Computed values

crystal  symmetry  case  functional  result
CoNa3B3O7  #2  -  PBE+U  energy of formation -2.39 eV per atom
Al6PAs5  #156  -  PBE  energy of formation -0.50 eV per atom
Zn2MgTe3  #156  -  PBEsol  lowest optical phonon at the zone centre (negative if imaginary) 34.52 cm⁻¹; mean electronic relative permittivity 7.852; long-wavelength refractive index (mean over directions) 2.802
defect chalcopyrite Al2CdTe4  #82  -  PBE  volume 33.7 Å³ per atom
SnSi5C6  #156  (0001) biaxial strain, ε = -2.4%  GFN1-xTB (tight binding)  hole mass (harmonic mean over directions) 1.185 m_e; energy relative to the unstrained cell 21.64 meV/atom; mean in-plane stress, positive in tension -12.91 GPa
AlAg2Ir2As  #99  -  PBEsol  lattice constant a 4.009 Å; lattice constant c 6.189 Å; density 11.72 g/cm³; mean distance to the nearest neighbour 2.494 Å
ω-titanium  -  (10-10) biaxial strain, ε = +2%  r2SCAN  density of states within about 0.2 eV of the Fermi level 0.831 states/eV per atom; energy relative to the unstrained cell 10.32 meV/atom; mean in-plane stress, positive in tension 4.654 GPa
NbLaBa2O6  #12  -  PBE  bulk modulus 119 GPa